crystal & space group & system & theory & result \\
\hline
HfTaSe & P4/nmm & neutral Hf vacancy (VHf), 24-atom cell & rVV10 & density of states within about 0.4 eV of the Fermi level 0.624 states/eV per atom \\
Sc3Ni8Sn & Cm & - & r2SCAN+rVV10 & density of states within about 0.4 eV of the Fermi level 0.824 states/eV per atom \\
Sc4As3Se & Cmmm & Te substituting for Se, 1 in 4 & HSE06 & density of states within about 0.4 eV of the Fermi level 0.216 states/eV per atom \\
Sc12GaAl3 & P4/mmm & neutral Sc vacancy (VSc) (site 4 of 5), 32-atom cell & LDA & density of states within about 0.4 eV of the Fermi level 1.289 states/eV per atom \\
RhPdCuIn & F-43m & Zn-on-In substitution (ZnIn), 12.5% Zn & HSE06 & density of states within about 0.4 eV of the Fermi level 0.230 states/eV per atom \\
Hf5In2 & P-1 & - & LDA & density of states within about 0.4 eV of the Fermi level 0.925 states/eV per atom \\
Fe4CoNi7 & P-1 & - & PBEsol & density of states within about 0.4 eV of the Fermi level 1.005 states/eV per atom; spin polarisation near the Fermi level -53.46 %; largest spin moment on one atom 2.651 μB \\
Ba2Ag4Sn3Ge & P-4m2 & - & PBEsol & density of states within about 0.4 eV of the Fermi level 0.485 states/eV per atom \\
CaRu2P2 & I4/mmm & Mg substituting for Ca, 1 in 5 & HISS & density of states within about 0.4 eV of the Fermi level 0.214 states/eV per atom \\
ScHfPd6 & P4/mmm & - & PBEsol & density of states within about 0.4 eV of the Fermi level 0.465 states/eV per atom \\
Zr5Ti3Se8 & Cm & - & PBEsol & density of states within about 0.4 eV of the Fermi level 0.501 states/eV per atom \\
Sc3Zn4Sn2 & P-62m & - & rMS-RPBEl & density of states within about 0.4 eV of the Fermi level 0.451 states/eV per atom \\
Nb2Te & P4/nmm & - & HSE06+D3(BJ) & density of states within about 0.4 eV of the Fermi level 0.540 states/eV per atom \\
alpha-ThSi2-type CaSi2 & - & Hf-on-Ca substitution (HfCa), 1 in 10 & r2SCAN+SOC & density of states within about 0.4 eV of the Fermi level 0.264 states/eV per atom \\
In7N3P3As & Cm & - & MS1 & density of states within about 0.4 eV of the Fermi level 0.036 states/eV per atom \\
L12 ZrRh3 & - & - & HSE06 & density of states within about 0.4 eV of the Fermi level 0.593 states/eV per atom \\